First-principles data

Ca-site Sc in rock salt CaO (x_Sc = 12.5%) was studied in r2SCANh, where its calculated largest energy gap near the Fermi level equals 4.406 eV and its calculated energy gap between occupied and unoccupied states equals 0.000 eV. In experiments on undoped CaO (Fm-3m), the band gap is 6.9 eV (direct, optical).
Within DFT (PBEsol), Te substituting for P (next to 6 Ru and 3 Ti) in TiRuP (P31m) (1 in 9) is found to have a ΔE_sub of 3.00 eV.
Within HSE12s, a (0 0 1)-oriented surface of magnesium zinc oxide Mg₂ZnO₃ (P4/nmm) (film thickness 12.7 Å) is found to have an E_vac − E_VBM of 5.88 eV.
A neutral Ge-on-Te antisite in La₅Ge₂Te (Fmmm) (32 atoms per supercell) was studied in r2SCAN meta-GGA, where its D(E) averaged from about 0.4 eV below to about 0.4 eV above E_F equals 1.039 states/eV per atom.
Within DFT (PBEsol), a neutral Ti vacancy (8-fold site) in Ti₅In₃ intermetallic (P6₃/mcm) (32 atoms per supercell) is found to have a D(E) averaged from about 0.4 eV below to about 0.4 eV above E_F of 1.277 states/eV per atom.
Ti-site W (site 1 of 2) in hafnium zirconium titanium silicide HfZrTi₂Si₈ (Pm) (1 of 4 replaced) was studied in rev-vdW-DF2, where its D(E) averaged from about 0.4 eV below to about 0.4 eV above E_F equals 0.371 states/eV per atom.
Ag substituting for Nb in β-Nb2C (P-31m) (1 in 18) was studied in DFT (PBEsol), where its ΔE_sub equals 3.34 eV.
Within PBEsol+DMFT, a (101) film of Mg3RhAg2 (about 9 Å thick (on the ordered crystal's own axes), with Zn for the outermost Ag) is found to have a largest screened d-shell local moment in the paramagnetic phase of 0.030 μB, a largest instantaneous d-shell moment m_inst of 0.914 μB and an effective mass enhancement of 1.018.
Within r2SCAN+SOC, MgZrGa₂ intermetallic (P4/mmm) is found to have a D(E) averaged from about 0.4 eV below to about 0.4 eV above E_F of 0.296 states/eV per atom.
Within PET-OMAD-S+D3(BJ) (machine-learned potential), the palladium selenide Pd₂Se₃ (Cmcm) is found to have a mean atomic volume of 20.4 Å^3/atom.
K-site Cs in potassium rhenium oxide KReO₄ (C2/c) (1 of 4 replaced) was studied in LAK (remark: doubtful: it includes the strain energy of another functional's geometry), where its ΔE_sub equals 0.30 eV.
Within r2SCAN+SOC, a (0 1 0)-oriented surface of Au₄InSn₂ intermetallic (Pbam) (film thickness 5.2 Å) (remark: doubtful) is found to have a D(E) averaged from about 0.2 eV below to about 0.2 eV above E_F of 0.364 states/eV per atom.